First-principles data

| Formula | Symmetry | Method | Remark | Energy of mixing ΔE<sub>mix</sub> (reference states: Sc<sub>5</sub>SiTe<sub>5</sub> and Y<sub>5</sub>SiTe<sub>5</sub>, both in space group C2/m) [meV/atom] |
|---|---|---|---|---|
| ScSiTe<sub>5</sub>Y<sub>4</sub> | C2/m, #12 | rev-vdW-DF2 | doubtful: it includes the strain energy of another functional's geometry | 21.61 |
| Y2Sc3SiTe5 | C2/m | BEEF-vdW | doubtful: it includes the strain energy of another functional's geometry | 19.66 |